{"formula": "AgZn2AlTe4", "sg": "I-42m", "xc": "DFT-r2SCAN", "net moment [μB per atom]": 0.00}
{"formula": "La2GaGe2", "sg": "C2/c", "xc": "DFT-r2SCAN", "net moment [μB per atom]": 0.11}
{"formula": "Eu2IrPt", "sg": "Amm2", "xc": "DFT-r2SCAN", "net moment [μB per atom]": 3.26}
{"formula": "La5V4N10", "sg": "I4/mmm", "xc": "DFT-PBE", "net moment [μB per atom]": 0.00}